MgZnRhO4(011) in Imma, No. 74, terminated by a half layer of Rh over Zn by r2SCAN -> surface energy per unit area 2.14 J m⁻²
Mg4Ni(310) in I4/m, No. 87, terminated by Mg over Mg by r2SCAN -> surface energy per unit area 0.93 J m⁻²
Si2(CN2)N2 in Aea2, No. 41, vacant Si site (Va_Si) by r2SCAN with HSE06 band edges -> (4−/3−) defect level above the top of the valence band 4.33 eV, (4−/3−) defect level below the bottom of the conduction band 1.44 eV
Sb3Se4(001) in C2/m, No. 12, terminated by Se over Sb by r2SCAN+rVV10 -> surface energy per unit area 0.15 J m⁻²